DFT results

| Crystal | Space group | Theory | Result |
|---|---|---|---|
| Y6CO2N3 | No. 12 | r2SCAN meta-GGA | colour parameter L* 50; CIELAB a* -1; CIELAB b* (+ yellow, − blue) 2; C* value in CIELAB color space 2 |
| Sr4GaSb4 | No. 137 | r2SCAN+rVV10 | product of resistivity and electron mean free path along the least favourable axis 51.3 ×10⁻¹⁶ Ω m² |
| ScHfNb2C4 | No. 160 | r2SCAN meta-GGA | plasma frequency 3.82 eV; rms band velocity at the Fermi level 4.99 ×10⁵ m/s; ρ0λ product 17.5 ×10⁻¹⁶ Ω m²; minimum plasma frequency 3.74 eV; plasma frequency along the direction where it is highest 3.97 eV; product of bulk resistivity and mean free path (ρ0λ) along the optimal axis 15.8 ×10⁻¹⁶ Ω m² |
| Cu2MgAsSe4 | No. 121 | r2SCAN meta-GGA | ratio of absorption cross-section to particle volume for a small sphere suspended in water at wavelengths of 400 to 700 nm 12 μm²/μm³; ratio of absorption cross-section to particle volume for a small sphere suspended in water at wavelengths of 700 to 1350 nm 4.8 μm²/μm³ |